SnTi₂O₅ in Pnma was studied in r²SCAN+rVV10, where its calculated density equals 5.27 g cm⁻³, its decomposition energy ΔEd (compound minus competing phases) equals 103 meV atom⁻¹ and its crystal binding energy relative to isolated atoms equals 6.24 eV per atom.

Within r²SCAN+rVV10, Au₃RhSb₂ in P2₁/m is found to have a cell volume per atom of 20 Å³/atom.

Within r²SCAN+U, WFe₂O₆ in Cc is found to have a maximum local magnetic moment of 3.92 μ_B, a net magnetization of 0.00 T and an energetic preference for ferromagnetism over the lowest-lying alternative ordering of -211 meV per magnetic atom.

Ga₂ZnRh₃FeTi in Pmm2 was studied in r²SCAN, where its cell volume per atom equals 14 Å³/atom.